Calculated properties

Task: estimate the DFT (r2SCAN) result for Mg3Co4Ge3 [P21/m].
Answer: V/N 14.4 Å3/atom

Task: estimate the r²SCAN+U result for MgNiZrO4 [P4122].
Answer: V/N 11.7 Å3/atom

Task: estimate the r²SCANh result for Rb2Ba3Fe4WO13 [P63mc].
Answer: V/N 15.2 Å3/atom

Task: estimate the DFT (r2SCAN) result for Nb4Fe5Ge3 [Amm2].
Answer: V/N 14.1 Å3/atom